DFT results

At the r²SCAN level, monoclinic As1 O5 Pu1 in C2/c, No. 15 shows a first-neighbor distance r(As–O) of 1.68 Å and a first-neighbor distance r(Pu–O) of 2.04 Å. According to r²SCAN+rVV10, orthorhombic Bi2 Ca1 in Cmcm, No. 63 has a Bi–Bi nearest-neighbor distance of 3.15 Å and a first-neighbor distance r(Ca–Bi) of 3.33 Å. At the r²SCAN+rVV10 level, LaCrSb3 in Pbcm shows a first-neighbor distance r(Cr–Sb) of 2.73 Å, a Sb–Sb nearest-neighbor distance of 3.09 Å and a first-neighbor distance r(La–Sb) of 3.32 Å. According to r²SCAN, Ca3GaP3 in Cmce has a first-neighbor distance r(Ga–P) of 2.37 Å and a first-neighbor distance r(Ca–P) of 2.90 Å. At the r²SCAN level, monoclinic Bi2 Na1 Nb1 O6 in P2<sub>1</sub>/c, No. 14 shows a first-neighbor distance r(Nb–O) of 2.00 Å, a first-neighbor distance r(Bi–O) of 2.17 Å and a first-neighbor distance r(Na–O) of 2.40 Å. At the r²SCAN level, orthorhombic Hf3 In1 Zr2 in Cmmm, No. 65 shows a first-neighbor distance r(Hf–In) of 3.13 Å and a first-neighbor distance r(Hf–Zr) of 3.13 Å. According to r²SCAN, hexagonal Al3 Ca3 Ni1 Sn2 in P-62m, No. 189 has a first-neighbor distance r(Ni–Al) of 2.72 Å, a first-neighbor distance r(Ca–Ni) of 2.90 Å and a first-neighbor distance r(Al–Sn) of 2.91 Å. At the r²SCAN level, hexagonal Au6 Si3 Sr2 in P-62m, No. 189 shows a first-neighbor distance r(Au–Si) of 2.45 Å and a first-neighbor distance r(Sr–Au) of 3.15 Å. According to r²SCAN, monoclinic Ca3 O6 Sb1 in C2/m, No. 12 has a first-neighbor distance r(Sb–O) of 1.97 Å and a first-neighbor distance r(Ca–O) of 2.27 Å. According to r²SCAN+U, monoclinic Co3 Li4 Ni3 O16 Sn2 in Cm, No. 8 has a first-neighbor distance r(Li–O) of 1.77 Å, a first-neighbor distance r(Co–O) of 1.87 Å, a first-neighbor distance r(Ni–O) of 1.87 Å and a first-neighbor distance r(Sn–O) of 2.02 Å. At the r²SCAN+rVV10 level, TlLaHgTe3 in Cmcm shows a first-neighbor distance r(Hg–Te) of 2.82 Å, a first-neighbor distance r(La–Te) of 3.23 Å and a first-neighbor distance r(Tl–Te) of 3.48 Å. At the r²SCAN level, MnNi7As2 in I4/mmm shows a first-neighbor distance r(Ni–As) of 2.33 Å, a first-neighbor distance r(Mn–Ni) of 2.53 Å and a Ni–Ni nearest-neighbor distance of 2.53 Å.